Relaxed structures from a DFT study of Al substituting for Ni at the coincidence interface of NiAl(110) with Si-terminated 3C-SiC(111)

They can include metastable forms and reference structures, such as a clean host or a free molecule. Learned potentials proposed many of the starting structures, and made any amorphous part.

A slab (Al60C56Ni60Si56, net moment 1.9 μB), relaxed in r2SCAN with the first 48 atoms held:
232
Lattice="0 8.0993 0 -14.3177 0 0 0 0 33.24" pbc="T T F"
Si -14.271 0.016 14.029
Si -2.995 0.574 14.04
Si -0.983 2.911 14
Si -4.018 3.498 13.998
Si -13.252 5.197 14.044
Si -1.98 5.768 14.022
Si -5.034 6.35 14.031
Si -8.126 6.944 14.022
Si -6.059 1.154 14.105
Si -9.154 1.729 14.142
Si -12.248 2.318 14.051
Si -7.07 4.089 14.058
Si -10.185 4.643 14.057
Si -11.228 7.547 14.056
C -2.678 2.324 14.635
C -5.705 2.917 14.592
C -0.622 4.632 14.622
C -3.672 5.217 14.618
C -12.92 6.954 14.571
C -1.64 7.537 14.625
C -4.682 0.003 14.721
C -10.888 1.192 14.744
C -13.958 1.771 14.692
C -8.787 3.513 14.713
C -11.867 4.051 14.686
C -6.752 5.821 14.674
C -9.829 6.373 14.699
C -7.776 0.564 14.789
Al -10.721 2.905 16.445
Ni -0.546 0.825 16.458
Ni -3.714 1.017 16.47
Al -13.605 2.851 16.503
Al -2.242 3.004 16.506
Al -5.167 3.062 16.527
Ni -9.293 4.966 16.465
Al -13.447 6.874 16.506
Al -2.092 6.977 16.52
Al -7.948 3.015 16.563
Ni -12.108 4.766 16.646
Ni -0.666 4.854 16.634
Ni -3.642 5.084 16.633
Ni -6.503 5.178 16.638
Al -10.624 6.894 16.598
Al -7.863 7.052 16.592
Al -5.022 7.127 16.579
Ni -11.882 0.852 16.651
Ni -6.678 0.978 16.685
Ni -9.283 0.918 16.761
Si -3.041 0.544 6.503
Si -6.114 1.131 6.514
Si -9.178 1.706 6.527
Si -12.237 2.282 6.518
Si -0.994 2.859 6.505
Si -4.072 3.437 6.508
Si -7.138 4.016 6.524
Si -10.189 4.599 6.529
Si -13.256 5.172 6.512
Si -2.015 5.748 6.5
Si -5.09 6.333 6.505
Si -8.151 6.918 6.52
Si -11.214 7.49 6.52
Si -14.284 8.065 6.506
C -7.808 0.56 7.126
C -10.873 1.133 7.127
C -13.941 1.711 7.104
C -2.697 2.289 7.098
C -5.767 2.871 7.121
C -8.83 3.446 7.137
C -11.888 4.025 7.122
C -0.642 4.604 7.099
C -3.718 5.184 7.096
C -6.787 5.763 7.113
C -9.846 6.344 7.125
C -12.914 6.918 7.111
C -1.669 7.493 7.096
C -4.743 8.077 7.102
Si -7.803 0.567 9.029
Si -10.869 1.142 9.028
Si -13.94 1.717 9.008
Si -2.695 2.296 9.002
Si -5.763 2.876 9.024
Si -8.824 3.453 9.039
Si -11.887 4.032 9.025
Si -0.64 4.612 9.002
Si -3.713 5.192 9.001
Si -6.781 5.771 9.016
Si -9.844 6.352 9.028
Si -12.912 6.925 9.014
Si -1.666 7.501 9.001
Si -4.737 8.083 9.007
C -12.57 0.569 9.635
C -1.326 1.146 9.613
C -4.396 1.723 9.628
C -13.591 3.458 9.622
C -2.342 4.042 9.605
C -5.413 4.623 9.626
C -8.478 5.201 9.643
C -11.542 5.779 9.639
C -0.294 6.355 9.62
C -3.368 6.934 9.616
C -6.435 7.513 9.634
C -7.459 2.304 9.662
C -10.523 2.88 9.66
C -9.5 8.096 9.651
Si -9.499 0.006 11.548
Si -12.573 0.575 11.53
Si -1.327 1.154 11.507
Si -4.392 1.73 11.529
Si -13.593 3.47 11.516
Si -2.339 4.053 11.497
Si -5.405 4.628 11.521
Si -8.472 5.2 11.537
Si -11.544 5.78 11.538
Si -0.29 6.361 11.52
Si -3.358 6.942 11.515
Si -6.424 7.523 11.53
Si -7.451 2.308 11.568
Si -10.519 2.886 11.562
C -14.276 0.018 12.13
C -3.024 0.584 12.138
C -0.978 2.897 12.112
C -4.033 3.479 12.107
C -13.238 5.202 12.133
C -1.99 5.793 12.117
C -5.059 6.376 12.136
C -8.129 6.953 12.148
C -6.089 1.149 12.181
C -9.153 1.736 12.216
C -12.23 2.316 12.159
C -7.105 4.06 12.155
C -10.169 4.632 12.163
C -11.192 7.531 12.16
Al -2.14 0.928 18.433
Al -13.555 0.882 18.5
Al -5.041 0.973 18.535
Ni -0.726 2.916 18.514
Ni -6.505 3.006 18.52
Ni -3.637 2.977 18.472
Al -2.143 4.975 18.548
Ni -12.105 6.944 18.514
Ni -3.558 7.025 18.528
Ni -0.651 6.975 18.45
Ni -12.136 2.878 18.555
Ni -9.332 2.939 18.552
Al -13.569 4.925 18.568
Al -10.701 4.937 18.573
Al -7.903 4.996 18.581
Al -5.036 5.018 18.58
Ni -9.277 7.006 18.615
Ni -6.454 7.058 18.616
Al -10.706 0.899 18.679
Al -7.895 0.951 18.698
Ni -3.56 0.918 20.499
Ni -0.715 0.935 20.488
Al -2.153 2.941 20.545
Al -2.122 7.006 20.547
Ni -12.183 0.935 20.606
Ni -6.421 0.91 20.624
Al -13.606 2.939 20.571
Al -10.736 2.949 20.616
Al -7.874 2.959 20.613
Al -5.011 2.951 20.569
Ni -12.17 4.965 20.578
Ni -9.307 4.978 20.59
Ni -6.437 4.984 20.588
Ni -3.565 4.972 20.579
Ni -0.712 4.97 20.574
Al -13.594 6.997 20.558
Al -10.743 6.989 20.622
Al -7.868 6.997 20.647
Al -4.986 7.007 20.596
Ni -9.306 0.92 20.698
Al -13.625 0.924 22.589
Al -10.759 0.925 22.644
Al -7.849 0.924 22.649
Al -4.975 0.924 22.597
Al -2.139 0.923 22.558
Ni -9.305 2.937 22.647
Ni -6.418 2.939 22.627
Ni -12.186 2.95 22.64
Ni -3.561 2.954 22.608
Ni -0.719 2.954 22.62
Al -13.602 4.977 22.6
Al -10.741 4.975 22.615
Al -7.868 4.97 22.618
Al -4.998 4.969 22.605
Al -2.138 4.973 22.596
Ni -12.189 7.009 22.631
Ni -3.558 6.99 22.626
Ni -0.718 6.992 22.605
Ni -9.308 7.01 22.663
Ni -6.416 6.995 22.656
Ni -12.192 0.925 24.631
Ni -9.305 0.922 24.642
Ni -6.412 0.921 24.634
Ni -3.556 0.924 24.605
Ni -0.723 0.925 24.603
Al -13.61 2.948 24.646
Al -2.144 2.948 24.635
Al -7.86 2.951 24.649
Al -4.994 2.95 24.638
Ni -12.178 4.967 24.621
Ni -9.304 4.974 24.619
Ni -6.426 4.98 24.621
Ni -3.564 4.977 24.621
Ni -0.715 4.967 24.621
Al -13.609 6.996 24.64
Al -2.136 6.997 24.637
Al -10.741 2.95 24.654
Al -10.748 6.995 24.655
Al -7.864 6.997 24.663
Al -4.988 6.999 24.652
Ni -12.177 2.944 26.561
Ni -9.299 2.945 26.556
Ni -6.425 2.95 26.555
Ni -0.721 2.949 26.558
Ni -3.57 2.951 26.553
Ni -12.179 6.998 26.559
Ni -9.308 7.002 26.562
Ni -6.423 7.002 26.565
Ni -3.561 6.997 26.56
Ni -0.714 6.995 26.555
Al -13.612 0.923 26.747
Al -10.743 0.924 26.747
Al -7.862 0.925 26.745
Al -4.989 0.926 26.746
Al -2.141 0.924 26.743
Al -13.6 4.972 26.744
Al -10.736 4.972 26.742
Al -7.868 4.974 26.741
Al -5.001 4.974 26.743
Al -2.141 4.973 26.743

A slab (Al61C56Ni59Si56, net moment 10.6 μB), relaxed in r2SCAN with the first 48 atoms held:
232
Lattice="0 8.0993 0 -14.3177 0 0 0 0 33.24" pbc="T T F"
Si -14.271 0.016 14.029
Si -2.995 0.574 14.04
Si -0.983 2.911 14
Si -4.018 3.498 13.998
Si -13.252 5.197 14.044
Si -1.98 5.768 14.022
Si -5.034 6.35 14.031
Si -8.126 6.944 14.022
Si -6.059 1.154 14.105
Si -9.154 1.729 14.142
Si -12.248 2.318 14.051
Si -7.07 4.089 14.058
Si -10.185 4.643 14.057
Si -11.228 7.547 14.056
C -2.678 2.324 14.635
C -5.705 2.917 14.592
C -0.622 4.632 14.622
C -3.672 5.217 14.618
C -12.92 6.954 14.571
C -1.64 7.537 14.625
C -4.682 0.003 14.721
C -10.888 1.192 14.744
C -13.958 1.771 14.692
C -8.787 3.513 14.713
C -11.867 4.051 14.686
C -6.752 5.821 14.674
C -9.829 6.373 14.699
C -7.776 0.564 14.789
Al -10.721 2.905 16.445
Ni -0.546 0.825 16.458
Ni -3.714 1.017 16.47
Al -13.605 2.851 16.503
Al -2.242 3.004 16.506
Al -5.167 3.062 16.527
Ni -9.293 4.966 16.465
Al -13.447 6.874 16.506
Al -2.092 6.977 16.52
Al -7.948 3.015 16.563
Ni -12.108 4.766 16.646
Ni -0.666 4.854 16.634
Ni -3.642 5.084 16.633
Ni -6.503 5.178 16.638
Al -10.624 6.894 16.598
Al -7.863 7.052 16.592
Al -5.022 7.127 16.579
Ni -11.882 0.852 16.651
Ni -6.678 0.978 16.685
Ni -9.283 0.918 16.761
Al -0.634 4.603 4.808
Si -3.038 0.544 6.502
Si -6.112 1.128 6.515
Si -9.176 1.708 6.523
Si -12.242 2.285 6.512
Si -0.988 2.873 6.489
Si -4.066 3.438 6.501
Si -7.135 4.018 6.52
Si -10.196 4.598 6.523
Si -13.277 5.169 6.499
Si -1.999 5.741 6.486
Si -5.087 6.331 6.503
Si -8.155 6.916 6.519
Si -11.218 7.491 6.517
Si -14.285 8.064 6.501
C -7.809 0.558 7.124
C -10.875 1.135 7.121
C -13.944 1.71 7.099
C -2.693 2.289 7.09
C -5.765 2.87 7.116
C -8.831 3.449 7.131
C -11.897 4.028 7.113
C -3.712 5.184 7.088
C -6.786 5.764 7.111
C -9.85 6.344 7.123
C -12.918 6.915 7.104
C -1.669 7.492 7.092
C -4.741 8.076 7.101
C -0.646 4.601 7.2
Si -7.803 0.566 9.028
Si -10.871 1.142 9.026
Si -13.941 1.718 9.004
Si -2.692 2.298 8.998
Si -5.761 2.876 9.023
Si -8.825 3.454 9.036
Si -11.893 4.033 9.021
Si -0.641 4.611 9.038
Si -3.709 5.19 8.996
Si -6.78 5.771 9.016
Si -9.847 6.351 9.027
Si -12.915 6.923 9.011
Si -1.664 7.499 8.998
Si -4.735 8.082 9.008
C -12.57 0.568 9.63
C -1.326 1.146 9.61
C -4.394 1.723 9.625
C -13.588 3.454 9.635
C -2.348 4.039 9.619
C -5.412 4.624 9.622
C -8.479 5.202 9.64
C -11.543 5.778 9.638
C -0.293 6.36 9.633
C -3.366 6.933 9.615
C -6.435 7.513 9.632
C -9.501 8.097 9.648
C -7.459 2.304 9.658
C -10.524 2.881 9.654
Si -9.5 0.006 11.546
Si -12.573 0.575 11.528
Si -1.327 1.155 11.505
Si -4.391 1.73 11.527
Si -13.59 3.468 11.521
Si -2.343 4.052 11.503
Si -5.405 4.628 11.52
Si -8.472 5.2 11.536
Si -11.545 5.779 11.537
Si -0.289 6.365 11.525
Si -3.357 6.941 11.514
Si -6.424 7.522 11.53
Si -7.451 2.308 11.566
Si -10.519 2.886 11.559
C -14.275 0.021 12.133
C -3.024 0.584 12.137
C -0.979 2.897 12.114
C -4.036 3.478 12.109
C -13.238 5.202 12.135
C -1.99 5.793 12.119
C -5.059 6.376 12.135
C -8.129 6.953 12.147
C -6.089 1.149 12.179
C -9.153 1.736 12.214
C -12.227 2.314 12.162
C -7.105 4.061 12.153
C -10.169 4.632 12.161
C -11.192 7.53 12.159
Al -2.138 0.927 18.434
Al -13.558 0.881 18.501
Al -5.037 0.972 18.534
Ni -0.726 2.916 18.51
Ni -6.503 3.006 18.52
Ni -3.634 2.977 18.469
Al -2.139 4.976 18.55
Ni -12.11 6.944 18.519
Ni -3.551 7.024 18.534
Ni -0.652 6.975 18.46
Ni -12.141 2.878 18.552
Ni -9.335 2.939 18.551
Al -13.573 4.927 18.57
Al -10.706 4.938 18.573
Al -7.904 4.996 18.579
Al -5.032 5.018 18.579
Ni -9.282 7.006 18.614
Ni -6.45 7.057 18.614
Al -10.71 0.899 18.678
Al -7.895 0.95 18.695
Ni -3.553 0.916 20.498
Ni -0.716 0.942 20.496
Al -2.155 2.941 20.542
Ni -12.192 0.931 20.605
Ni -6.418 0.908 20.617
Al -13.605 2.939 20.568
Al -10.74 2.949 20.61
Al -7.875 2.959 20.606
Al -5.009 2.951 20.563
Ni -12.178 4.967 20.579
Ni -9.311 4.98 20.584
Ni -6.434 4.985 20.582
Ni -3.557 4.975 20.58
Ni -0.713 4.964 20.587
Al -13.606 6.997 20.58
Al -10.754 6.989 20.625
Al -7.869 6.996 20.635
Al -4.976 7.006 20.599
Al -2.112 7.006 20.569
Ni -9.31 0.919 20.69
Al -13.626 0.92 22.597
Al -10.761 0.921 22.634
Al -7.85 0.924 22.636
Al -4.974 0.921 22.588
Al -2.139 0.921 22.566
Ni -12.183 2.949 22.629
Ni -9.305 2.936 22.637
Ni -6.42 2.938 22.617
Ni -3.566 2.953 22.597
Ni -0.719 2.952 22.613
Al -13.602 4.976 22.61
Al -10.742 4.975 22.606
Al -7.869 4.967 22.606
Al -4.998 4.97 22.596
Al -2.139 4.972 22.607
Ni -9.303 7.008 22.645
Ni -6.421 6.993 22.637
Ni -12.209 7.007 22.659
Ni -3.54 6.989 22.651
Ni -0.72 6.988 22.681
Ni -12.182 0.906 24.622
Ni -9.301 0.922 24.631
Ni -6.418 0.922 24.625
Ni -3.565 0.904 24.596
Ni -0.725 0.943 24.606
Al -13.597 2.945 24.642
Al -10.741 2.948 24.639
Al -7.861 2.949 24.633
Al -4.995 2.948 24.622
Al -2.158 2.947 24.631
Ni -0.715 4.945 24.626
Ni -12.169 4.983 24.613
Ni -9.301 4.969 24.61
Ni -6.431 4.975 24.611
Ni -3.576 4.991 24.614
Al -10.723 6.994 24.63
Al -7.865 6.995 24.637
Al -5.014 6.997 24.627
Al -13.643 6.994 24.753
Al -2.105 6.995 24.75
Ni -9.292 2.944 26.543
Ni -6.434 2.948 26.541
Ni -3.617 2.951 26.544
Ni -12.067 6.995 26.548
Ni -3.676 6.996 26.548
Ni -12.132 2.942 26.552
Ni -0.721 2.948 26.57
Ni -9.277 7 26.553
Ni -6.457 7.001 26.555
Al -13.568 0.935 26.691
Al -7.864 0.928 26.744
Al -2.189 0.937 26.688
Al -13.555 4.957 26.69
Al -7.868 4.968 26.739
Al -2.187 4.959 26.688
Al -10.717 0.925 26.758
Al -5.018 0.927 26.758
Al -10.71 4.968 26.752
Al -5.03 4.97 26.754
